Task: estimate the DFT (r2SCAN) result for Pt₂FeZr₆ (Amm2).
Answer: C44 30.8 GPa, C55 31.2 GPa and C66 36.0 GPa

Q: What does DFT (r2SCAN) give for CaPbIn2O6 (R3)?
A: The m*_DOS (electrons) is 0.25 m_0, the CB effective density of states at room temperature is 3.1e+18 cm⁻³, the CB1–CB2 separation is 3.70 eV, the effective hole mass is 7.4 m_0, the hole density-of-states effective mass is 18 m_0 and the VB effective density of states at room temperature is 1.9e+21 cm⁻³.